Simulation summary

| compound | space group | theory | wavenumber of the lowest-lying optical phonon at the Brillouin zone centre (negative if imaginary) [1/cm] |
|---|---|---|---|
| NiAs-type MnSb | - | DFT-PBE | 113.6 |
| PbGe3 | Cmcm | DFT (LDA) | 27.73 |